Computed values

r²SCAN+rVV10 run on α-cristobalite SiO2(101) with 4.9 single silanols per nm², band of the O-H stretch of weakly hydrogen-bonded OH bonded to Si (one mode per cell) at the reacting site after the step O-H* + SiH3(NiPr2) → O-SiH3* + HNiPr2, 1.6 nm² cell (remark: such values missed their lab check in r2SCAN+rVV10; the product may have lower forms) finished: ω_harm = 3771 cm^-1, harmonic wavenumber after deuteration (H → D) = 2747 cm^-1
r²SCAN+rVV10 run on MeOH adsorbed on amorphous Al2O3 with 7.2 OH per nm², coverage 0.90 per nm², intact (remark: not checked against measurements; one small patch, and a learned potential made the glass; the surface is metastable, as it has a lower form) finished: adsorption energy (negative if bound) = -1.10 eV